Computed values

Task: estimate the DFT-PBEsol result for VWCuPt (Pmmm).
Answer: νH 0.343, longitudinal sound speed in the polycrystalline material 5.000 km s⁻¹, speed of sound (shear waves, polycrystal) 2.445 km s⁻¹ and ΘD (elastic) 342.3 K

Task: estimate the DFT-PBEsol result for KNaTa2O6 (Fm-3m).
Answer: νH 0.250, longitudinal sound speed in the polycrystalline material 7.327 km s⁻¹, speed of sound (shear waves, polycrystal) 4.231 km s⁻¹ and ΘD (elastic) 602.3 K